Simulation summary

| formula | space group | functional | result | expt. |
|---|---|---|---|---|
| Zn$_2$SnON$_2$ | #119 | DFT-r2SCAN | density 6.30 g cm⁻³; E$_{hull}$ (compound itself excluded from the hull) 15 meV per atom; energy of cohesion 3.69 eV/atom | - |
| RbLuYSbO6 | C2 | DFT-r2SCAN | density 5.75 g cm⁻³; E$_{hull}$ (compound itself excluded from the hull) 58 meV per atom; energy of cohesion 5.65 eV/atom | - |
| K$_2$SrV$_4$O$_{12}$ | #125 | DFT-r2SCAN | density 2.94 g cm⁻³; E$_{hull}$ (compound itself excluded from the hull) -4 meV per atom; energy of cohesion 5.65 eV/atom | - |
| RaNiO3 | R-3m | r2SCAN+U | density 8.24 g cm⁻³; E$_{hull}$ (compound itself excluded from the hull) 104 meV per atom | - |
| RbNaMgSb | #129 | DFT-r2SCAN | density 2.55 g cm⁻³; E$_{hull}$ (compound itself excluded from the hull) 115 meV per atom; energy of cohesion 1.97 eV/atom; DOS at the Fermi level 0.24 per eV per atom | - |
| LiPt$_2$Ag$_2$ | #194 | DFT-r2SCAN | density 13.30 g cm⁻³; energy of cohesion 4.01 eV/atom; DOS at the Fermi level 0.319 per eV per atom | - |
| RhBi | #191 | rev-vdW-DF2 | density 11.88 g cm⁻³; DOS at the Fermi level 0.781 per eV per atom | RhBi (P63/mmc): density = 12.5 g/cm³ (powder, 293 K, annealed at 250 C, immersion in CCl4) |
| cubic Ti$_2$C | - | DFT-r2SCAN | density 4.47 g cm⁻³; E$_{hull}$ (compound itself excluded from the hull) 5 meV per atom; energy of cohesion 6.41 eV/atom; DOS at the Fermi level 0.38 per eV per atom | - |
| Ta$_5$VC$_3$ | #157 | DFT-r2SCAN | density 13.69 g cm⁻³; E$_{hull}$ (compound itself excluded from the hull) 31 meV per atom; energy of cohesion 8.12 eV/atom; DOS at the Fermi level 0.25 per eV per atom | - |
| Na$_3$CaAg$_8$ | #160 | DFT-r2SCAN | density 6.41 g cm⁻³; E$_{hull}$ (compound itself excluded from the hull) -2 meV per atom; energy of cohesion 2.48 eV/atom; DOS at the Fermi level 0.34 per eV per atom | - |
| K$_2$TeS$_2$ | #36 | r2SCAN+rVV10 | density 3.13 g cm⁻³; E$_{hull}$ (compound itself excluded from the hull) -27 meV per atom; energy of cohesion 3.08 eV/atom | - |
| CaLa$_2$PdAu$_5$In$_3$ | #119 | DFT-r2SCAN | density 10.83 g cm⁻³; E$_{hull}$ (compound itself excluded from the hull) 73 meV per atom; energy of cohesion 3.90 eV/atom; DOS at the Fermi level 0.53 per eV per atom | - |
| TaSi$_2$N$_4$ | #194 | DFT-r2SCAN | density 6.44 g cm⁻³; E$_{hull}$ (compound itself excluded from the hull) 104 meV per atom; energy of cohesion 6.39 eV/atom | - |
| KCaCrO$_4$F | #33 | DFT-r2SCAN | density 2.41 g cm⁻³; E$_{hull}$ (compound itself excluded from the hull) 51 meV per atom; energy of cohesion 4.97 eV/atom | - |
| LiMgPt | #63 | DFT-PBEsol | density 8.28 g cm⁻³; DOS at the Fermi level 0.28 per eV per atom | - |
| TaMo | #65 | DFT-r2SCAN | density 13.81 g cm⁻³; E$_{hull}$ (compound itself excluded from the hull) -13 meV per atom; energy of cohesion 7.00 eV/atom; DOS at the Fermi level 0.54 per eV per atom | - |
| In$_4$Ga$_3$N$_7$ | #144 | DFT-r2SCAN | density 6.66 g cm⁻³; E$_{hull}$ (compound itself excluded from the hull) 45 meV per atom; energy of cohesion 3.98 eV/atom | - |
| RbMnP | P4/nmm | r2SCAN+rVV10 | density 3.95 g cm⁻³; E$_{hull}$ (compound itself excluded from the hull) -106 meV per atom; energy of cohesion 3.27 eV/atom | - |
| La4TiV4O15 | C2/c | DFT-r2SCAN | density 6.01 g cm⁻³; E$_{hull}$ (compound itself excluded from the hull) 34 meV per atom; energy of cohesion 6.67 eV/atom | - |
| Hf$_4$Te$_3$Se$_3$S$_2$ | #156 | DFT-r2SCAN | density 6.79 g cm⁻³; E$_{hull}$ (compound itself excluded from the hull) 16 meV per atom | - |
| Ca$_4$Tm$_9$H$_4$O$_8$F$_{15}$ | #11 | DFT-r2SCAN | density 6.90 g cm⁻³; E$_{hull}$ (compound itself excluded from the hull) 39 meV per atom | - |
| YIr$_2$O$_6$ | #162 | DFT-r2SCAN | density 8.43 g cm⁻³; E$_{hull}$ (compound itself excluded from the hull) 70 meV per atom; energy of cohesion 5.59 eV/atom | - |
| AlSe | #160 | r2SCAN+rVV10 | density 3.52 g cm⁻³; E$_{hull}$ (compound itself excluded from the hull) 11 meV per atom; energy of cohesion 4.04 eV/atom | - |
| LiAlGe$_2$Si$_5$As$_2$ | #156 | DFT-r2SCAN | density 3.32 g cm⁻³; E$_{hull}$ (compound itself excluded from the hull) 60 meV per atom; energy of cohesion 4.00 eV/atom | - |
| Sc2O3 | Pbcn | DFT-r2SCAN | density 4.06 g cm⁻³; E$_{hull}$ (compound itself excluded from the hull) 72 meV per atom; energy of cohesion 7.09 eV/atom | Sc2O3 (Ia-3): density = 3.864 g/cm³ (powder, given as specific gravity), cohesive energy = 7.07 eV per atom (heats of formation) |
| Sr$_4$V$_2$O$_4$(Se$_2$O$_5$)(SeO$_3$)$_4$ | #43 | DFT-r2SCAN | density 4.22 g cm⁻³; E$_{hull}$ (compound itself excluded from the hull) 0 meV per atom; energy of cohesion 4.69 eV/atom | - |
| Cs3SnPTe2 | P21/c | r2SCAN+rVV10 | density 4.51 g cm⁻³; E$_{hull}$ (compound itself excluded from the hull) 45 meV per atom; energy of cohesion 2.94 eV/atom | - |
| MgNb6In2 | I4/mmm | DFT-r2SCAN | density 7.82 g cm⁻³; E$_{hull}$ (compound itself excluded from the hull) 50 meV per atom; energy of cohesion 5.04 eV/atom; DOS at the Fermi level 0.81 per eV per atom | - |
| TaNbRe | #107 | DFT-PBEsol | density 15.48 g cm⁻³; E$_{hull}$ (compound itself excluded from the hull) 7 meV per atom; DOS at the Fermi level 0.38 per eV per atom | - |
| InS | #58 | DFT-r2SCAN | density 4.44 g cm⁻³ | density = 5.18 g/cm³ |
| Mg$_{19}$BeSe$_{19}$S | #160 | r2SCAN+rVV10 | density 4.15 g cm⁻³; E$_{hull}$ (compound itself excluded from the hull) 28 meV per atom; energy of cohesion 3.75 eV/atom | - |
| In$_3$Sn$_3$Mo$_2$S$_4$ | #156 | DFT-r2SCAN | density 6.12 g cm⁻³; energy of cohesion 3.74 eV/atom; DOS at the Fermi level 0.36 per eV per atom | - |